Crystal, Space group, Case, Functional, Result
KMnBiCl6, "P312, No. 149", alternating spin-up and spin-down (0001) planes, HSE, calculated band gap 4.76 eV
Mg2Be2ZnTe5, R3m, -, r²SCAN, calculated band gap 0.00 eV
bismuth tantalate (BiTaO4), "I4_1/amd, No. 141", -, HSE, mean electron effective mass 0.50 electron masses
SrAgAs, I41md, -, LDA, density of states within about 0.2 eV of the Fermi level 0.188 states/eV per atom
Ge2Si5C, "P3m1, No. 156", pressurized to 12 GPa, HSE, density of states within about 0.2 eV of the Fermi level 0.069 states/eV per atom
FeIr8, "I4/mmm, No. 139", -, r²SCAN, transverse speed of sound in a polycrystal 3.123 km/s; elastic Debye temperature 428.2 K
NbMo6, R-3m, "+2.4% biaxial strain in the (0001) plane, other dimensions held", r²SCAN, "density of states within about 0.2 eV of the Fermi level 0.515 states/eV per atom; energy relative to the unstrained cell 30.21 meV/atom; mean in-plane stress, positive in tension 12.39 GPa"
Cs2La2TeSe3, "P3m1, No. 156", "(11-20) biaxial strain, ε = +2%", GGA-PBEsol, calculated smallest direct gap 1.865 eV
LaAu2Li2, "I4/mmm, No. 139", "(001) biaxial strain, ε = +1.6%", HSE, volume 21.5 Å³ per atom
LaCoGeN, "P4/nmm, No. 129", -, r²SCAN, density of states within about 0.2 eV of the Fermi level 0.454 states/eV per atom
Al3N2P, Cmc21, on the lattice of Ga3N2P, HSE, calculated smallest direct gap 3.666 eV
AuSb3O6, "P2/m, No. 10", lattice fixed to that of AuBi3O6, SevenNet-l3i5+D3(BJ) (machine-learned potential), bulk modulus 59 GPa
beta-manganese pyrovanadate, "C2/m, No. 12", "(001) biaxial strain, ε = -2.4%", r2SCAN+rVV10, net magnetic moment 0.91 μB per atom
CHN5O3, "Cc, No. 9", -, r2SCAN+D3(BJ), bulk modulus 13 GPa
Pb4S3Te, "Amm2, No. 38", -, GGA-PBEsol, volume 27.7 Å³ per atom
Ca2ZnSi, "Fm-3m, No. 225", -, GGA-PBEsol, lowest optical phonon at the zone centre (negative if imaginary) 116.4 cm⁻¹